| Compound | System | Theory | Remark | Vertical transition level relative to the a-ZrO2 valence band maximum, q = +1 → +2 [eV] | Mass-weighted distortion ΔQ (+2/+1) [amu^½ Å] |
|---|---|---|---|---|---|
| near-interface oxygen vacancy in a-ZrO2/a-Al2O3 | at a depth of 0.3 Å in amorphous Al2O3 from interface 2, with 1 Al and 2 Zr nearest neighbors | HSE | one site in one model; one charge is only metastable; the defect moves or rebonds away from this site; not converged with the cell's size; a lower structure may be missing; this method missed its lab check; includes rebonding | 1.80 | 16.9 |